Computed values

Formula, Space group, Case, Method, Remark, Result
Ce2SbBi, R-3m, -, PBEsol, doubtful, electronic density of states near the Fermi level (within about 0.2 eV) 3.367 states/eV per atom; spin polarization near the Fermi level 88.26 %
LiAgP2S6, C2, -, HSE06@PBE, -, computed electronic band gap 2.33 eV
MnWP2O8, P21/m, -, r2SCAN, -, net spin moment 0.25 Bohr magnetons per atom
TaSbO5, I4mm, under 7.5 GPa, PBEsol, doubtful, reciprocal of the direction-averaged inverse hole effective mass 1.432 mₑ